(110)-oriented Au<sub>2</sub>CdIn surface (No. 6) by BEEF-vdW, on RPBE's structures (remark: relaxed again into space group Amm2, with a volume 8% larger than its try's) → ΔE_COOH* (BEEF-vdW) -0.05 eV, ΔΔE_ads(COOH − HCOO) calculated with BEEF-vdW 0.89 eV, ΔE_HCOO* (BEEF-vdW) -0.94 eV
Y<sub>6</sub>Pd<sub>2</sub>Zn (No. 71) by DFT-PBEsol → bulk elastic modulus 62 GPa
CaPdF<sub>4</sub> (No. 140) by hybrid DFT (HSE06) → theoretical band gap E<sub>g</sub> 3.43 eV
Pt<sub>3</sub>P<sub>2</sub>S<sub>8</sub> (No. 164), start: r²SCAN by GW (G0W0@r2SCAN) → theoretical band gap E<sub>g</sub> 3.28 eV
Pb<sub>2</sub>HgO<sub>2</sub>(SO<sub>4</sub>) (No. 2) by DFT (r2SCAN) → bulk elastic modulus 34 GPa
Ba<sub>2</sub>CaO<sub>3</sub> (No. 164), sodium interstitial (Na<sub>i</sub>) by the study of a defect (r2SCAN, against HSE06's band edges) → defect formation energy for a midgap Fermi level, minimized over the allowed atomic chemical potentials 0.26 eV, energy to form the interstitial from its elemental reservoir at a mid-gap Fermi level 0.26 eV
NiAsO<sub>3</sub> (No. 1) by HSE06 (on a learned potential's structures, which DFT didn't relax again where its forces were small, with any size correction from that potential's own relaxations, and in HSE06's lattice) (remark: here with no correction for the supercell's size) → HSE06-calculated migration energy E<sub>m</sub> of Cu_i along the easiest route 0.984 eV
Cu<sub>2</sub>TcI<sub>6</sub> (No. 148) by r2SCAN+rVV10 → maximum on-site magnetic moment 2.18 μ_B, magnetisation μ<sub>0M</sub> 0.00 T, FM stabilisation energy against the most favourable competing order -24 meV per magnetic atom
pyrochlore potassium niobate by hybrid DFT (HSE06) → theoretical direct gap E<sub>g</sub>^dir 4.96 eV, theoretical band gap including spin-orbit coupling 4.63 eV, volumetric mass density 4.06 g/cm^3, energy above the lowest-energy combination of other phases 38 meV per atom; vs measured: KNbO3 (orthorhombic, Amm2): density = 4.617 g/cm³
HoAuIn (No. 189) by DFT (r2SCAN) → volumetric mass density 11.80 g/cm^3, energy above the lowest-energy combination of other phases -64 meV per atom, DOS at E<sub>F</sub> 0.32 per eV per atom
(001)-oriented face-centered cubic silver surface by DFT (r2SCAN) → surface energy σ 1.01 J m-2; vs measured: Ag (Fm-3m): mean surface energy = 1.1 J/m² (at the melting point)
(100)-oriented Zr<sub>3</sub>SiO<sub>8</sub> surface (No. 121) by r2SCAN+rVV10 → surface energy σ 1.74 J m-2
Cu<sub>2</sub>CdGeTe<sub>4</sub> (No. 121), aluminum interstitial (Al<sub>i</sub>) by a hydrogen-like model (on r2SCAN+rVV10's band mass) (remark: a hydrogen-like estimate) → donor energy level below the bottom of the conduction band 0.02 eV
Y<sub>2</sub>CuGeBi (No. 194) by DFT (r2SCAN) → volumetric mass density 7.29 g/cm^3, energy above the lowest-energy combination of other phases 25 meV per atom, cohesion energy 4.55 eV atom⁻¹, DOS at E<sub>F</sub> 0.21 per eV per atom
Y3HfGa12 (P4/mmm) by DFT (r2SCAN) → G-modulus 40 GPa, elastic modulus 103 GPa
(10-1)-oriented FePdSb<sub>6</sub> surface (No. 12), no spin by DFT (r2SCAN) → surface energy σ 0.87 J m-2
BiMgS<sub>2</sub>Br (No. 12) by DFT (r2SCAN) → volumetric mass density 5.20 g/cm^3, energy above the lowest-energy combination of other phases -20 meV per atom, cohesion energy 3.33 eV atom⁻¹
ZnMnTeO6 (P-31c) by hybrid DFT (HSE06) → theoretical band gap E<sub>g</sub> 3.85 eV
Cd<sub>5</sub>TeSe<sub>4</sub> (No. 160) by r2SCAN+rVV10 → heat of formation -0.67 eV atom⁻¹
ZnIn<sub>2</sub>SnP<sub>4</sub> (No. 82) by DFT (r2SCAN) → bulk elastic modulus 71 GPa
Ca3RuO6 (P21/c) by r2SCAN+U → heat of formation -2.37 eV atom⁻¹
(100)-oriented rock-salt hafnium carbide surface (No. 225), slab: large by RPBE → hydrogen adsorption energy calculated with the RPBE functional -0.39 eV, ΔE<sub>ads</sub>(OH) at the RPBE level 0.02 eV, RPBE adsorption energy of H relative to that of OH -0.41 eV
Li3YNi8 (R3m), (0001) surface, slab: large by RPBE → fluorine adsorption energy calculated with the RPBE functional -1.638 eV
(102)-oriented LaAgOSe surface (No. 129) by DFT (r2SCAN) → surface energy σ 0.63 J m-2